According to optB86b-vdW, Sc4GaN5 in R-3m (remark: doubtful: it includes the strain energy of another functional's geometry) has an energy of formation of -1.8 eV per atom.
At the LDA level, TiSnS2Se2 in P3m1 (remark: doubtful: it includes the strain energy of another functional's geometry) shows an energy of formation of -0.8 eV per atom.
At the PBE+U level, Sr4CoNbO8 in Cmmm shows an energy of formation of -2.9 eV per atom.
At the SCAN level, Fe5Ni3 in Im-3m (remark: doubtful: it includes the strain energy of another functional's geometry) shows an energy of formation of 0.0 eV per atom.